Calculated properties

crystal & system & theory & remark & result \\
\hline
reaction Hf(N(CH3)2)4* → Hf(N(CH3)2)3* + N(CH3)2* on Si-terminated HfSi(210) (axes b < c < a) & - & harmonic transition-state theory on RPBE//rev-vdW-DF2 & - & log10 of the backward rate constant in s⁻¹ (300 °C, per site at unit coverages) -0.9; log10 of the reaction probability per collision from the gas (300 °C) -15.3 \\
reaction Al(CH$_{3}$)$_{3}$* → Al(CH$_{3}$)$_{2}$* + CH$_{3}$* on Al/Rh-terminated RhAl(110) precovered with 3.0 PF$_{3}$ per nm² & 1.01 nm² cell & harmonic transition-state theory on optB88-vdW//rev-vdW-DF2 & the same calculation in rev-vdW-DF2 missed its lab check on clean surfaces' barriers & log10 of the backward rate constant in s⁻¹ (300 °C, per site at unit coverages) 8.4; log10 of the reaction probability per collision from the gas (300 °C, if the layer doesn't block it) 0.0 \\
the reaction CH3OH* → CH2OH* + H* on Ru(0001) precovered with 11.8 F per nm² & 1.02 nm² cell & harmonic transition-state theory on optB88-vdW//rev-vdW-DF2 & the same calculation in rev-vdW-DF2 missed its lab check on clean surfaces' barriers; the layer rearranges into a higher form than its reference, and a lower one may exist; the barrier may be too high, as the path starts above the reactants' lowest state & log10 of the backward rate constant in s⁻¹ (300 °C, per site at unit coverages) 12.1 \\
reaction Co(acac)2* → Co(acac)* + acac* on Al/Co-terminated CoAl(110) & acac: acetylacetonate & harmonic transition-state theory on RPBE//rev-vdW-DF2 & the program warned about an electronic state & log10 of the backward rate constant in s⁻¹ (300 °C, per site at unit coverages) 0.7 \\